DFT results

rev-vdW-DF2 predicts that the reaction Ta((CH3)3CN)(HN(CH3)2)(N(CH3)2)N* → Ta((CH3)3CN)(N(CH3)2)N* + HN(CH3)2* on N-terminated ε-TaN(10-11) (remark: this method missed its lab check) has an activation barrier from the adsorbed reactant of 0.84 eV.
HSE06 on r2SCAN geometries gives an O atom (bonded to 1 In and 3 Zn; 2.56 Å from the defect) at interstitial H (charge -1; as H on metal; nearest metals Zn at 1.6 Å, In at 1.9 Å, Zn at 2.2 Å, Zn at 3.1 Å and In at 3.2 Å) in amorphous In-Zn oxide (In:Zn = 1:5) (remark: such values missed their lab check; a learned potential made the glass; usually not the lowest form at this charge; includes a lasting rearrangement of the glass) a quadrupole coupling C_Q of ¹⁷O of 1.87 MHz.
LAK ΔSCF on r2SCAN geometries predicts that an O atom (neighbours Ga at 1.86 Å (which has 4 O), Ga at 1.88 Å (4 O), In at 2.10 Å (6 O); 2.23 Å from the defect) at an O vacancy (charge 0; the missing O was bonded to 3 In and 1 Ga; nearest metals In at 1.7 Å, Ga at 2.1 Å, In at 2.3 Å, In at 2.4 Å and Ga at 3.0 Å) in amorphous In-Ga-O with In:Ga = 1:2 (remark: not checked against measurements; a learned potential made the glass) has a core-level O 1s binding-energy shift (relative to its element's mean in the defect-free film) of 0.62 eV.
r2SCAN predicts that one H trapped in an O vacancy in amorphous SnO2 (charge -1, H coordinated by 2 Sn (1.85 Å, 1.92 Å), nearest-neighbour O of H at 2.62 Å) (remark: a learned potential made the glass; this method's wavenumbers just missed their lab check) has a highest harmonic wavenumber of H of 1553 cm-1 and a Bader charge of H of -0.41 e.